Computed values

GGA-PBEsol gives tetragonal LiLa2AuO2Te2 (P-4m2, No. 115) a frequency of the lowest Γ-point optical mode (negative values denote imaginary frequencies) of 39.51 cm-1.
PET-MAD-S 1.6 (machine-learned potential) gives In4AlP2Sb3 (Imm2) a frequency of the lowest Γ-point optical mode (negative values denote imaginary frequencies) of 34.58 cm-1.
MACE-MPA-0+D3(BJ) (machine-learned potential) gives rhombohedral PtZr3S6Se2 (R-3m, No. 166) a frequency of the lowest Γ-point optical mode (negative values denote imaginary frequencies) of -59.15 cm-1.
rVV10 predicts that triclinic C10H8Br2Cl2N2Pd (P-1, No. 2) has a frequency of the lowest Γ-point optical mode (negative values denote imaginary frequencies) of 42.43 cm-1.
PET-MAD-S 1.6 (machine-learned potential) gives tetragonal Rb2AuBr7 (I4/mmm, No. 139) a frequency of the lowest Γ-point optical mode (negative values denote imaginary frequencies) of -27.53 cm-1.
GGA-PBEsol gives KNaPo (P4/nmm) a frequency of the lowest Γ-point optical mode (negative values denote imaginary frequencies) of 46.51 cm-1, a photon energy at which the absorption coefficient reaches 10 μm⁻¹ of 2.509 eV, a 589 nm reflectivity of 21.88 %, an index of refraction n for 589 nm light of 2.715, an optical constant k at λ = 589 nm of 0.316 and an index of refraction n for 193 nm light of 0.850.
rVV10 predicts that tetragonal CrMoS4Cl (P4/nmm, No. 129) has a frequency of the lowest Γ-point optical mode (negative values denote imaginary frequencies) of -92.18 cm-1.
r²SCAN+D3(BJ) gives triclinic C10H14O4Pt (P-1, No. 2) a frequency of the lowest Γ-point optical mode (negative values denote imaginary frequencies) of 57.44 cm-1.
WC gives tetragonal LaSr3Pd (I4mm, No. 107) a frequency of the lowest Γ-point optical mode (negative values denote imaginary frequencies) of 53.18 cm-1.
SevenNet-0 (machine-learned potential) gives trigonal Ti2Co3Zn (P-3m1, No. 164) a frequency of the lowest Γ-point optical mode (negative values denote imaginary frequencies) of 70.42 cm-1.
SevenNet-l3i5+D3(BJ) (machine-learned potential) gives tetragonal NaHTe (P4/nmm, No. 129) a frequency of the lowest Γ-point optical mode (negative values denote imaginary frequencies) of -182.7 cm-1.
MACE-MPA-0 (machine-learned potential) predicts that tetragonal Na2IrBr5 (P4/mmm, No. 123) has a frequency of the lowest Γ-point optical mode (negative values denote imaginary frequencies) of -80.65 cm-1.